Calculated properties

We ran LAK on WMoO6 [Pm] (+2% biaxial strain in the (001) plane) and found that its computed E_gap is 2.0 eV.
When Si5CGe4 [No. 160] (+1% uniaxial strain along [1-100]) is calculated with PET-OMAD-S (machine-learned potential), the strain energy is 0.762 meV atom⁻¹ and the σ (uniaxial, tension positive) is 1.242 GPa.